First-principles data

At the r²SCAN+SOC level, kesterite CuAgZnSnS₄ shows an alloy formation enthalpy from the I4̄ parent compounds Cu₂ZnSnS₄ and Ag₂ZnSnS₄ of 11.48 meV atom⁻¹.